Simulation summary

1. Sn3Ge3Si4 in Imm2, -0.75% biaxial strain in the (001) plane: MACE-MPA-0 (machine-learned potential) strain energy Es 0.653 meV/atom, avg. in-plane stress (+ = tension) -0.559 GPa
2. ordered KTa0.5Nb0.5O3 in #160, (11-20) plane strained biaxially by -4.5%: SevenNet-l3i5 (machine-learned potential) strain energy Es 51.22 meV/atom, avg. in-plane stress (+ = tension) -15.10 GPa